DFT results

Formula	System	Method	Remark	Net Ru growth per cycle (400 °C) [atoms/nm²]
thermal ALD of Ru on Ru(0001) from Ru(cymene)(chd), then HCOOH	doses: 10 Pa for 2 s then 100 Pa for 10 s, with 5 s purges, chd: 1,3-cyclohexadiene, cymene: p-cymene	a mean-field microkinetic model on optB88-vdW//rev-vdW-DF2 (worse than guessing on published processes)	this model missed its lab check; the model has no sink for the precursor's carbon, so any that stays limits growth; self-limited growth	1.2